DFT results

## CeHf₇O₁₆ [P1̄]
DFT-r2SCAN results
number of 2p electrons per oxygen atom in filled states: 4.9
VBM-referenced center of mass of the occupied O 2p partial DOS: -2.29 eV

## K3CmV2O8 [P21/m]
DFT-r2SCAN results
number of 3p electrons per potassium atom in filled states: 6.0
VBM-referenced center of mass of the occupied K 3p partial DOS: -11.99 eV
Cm 6d PDOS per atom integrated over occupied states: 1.1
centre of the filled Cm 6d band with respect to the valence band maximum: -3.06 eV
Cm 5f PDOS per atom integrated over occupied states: 7.1
centre of the filled Cm 5f band with respect to the valence band maximum: -0.62 eV